Computed values

compound	space group	theory	density [g/cm³]	energy above competing phases [meV/atom]
VPtO4	No. 7	r2SCAN+U	8.39	63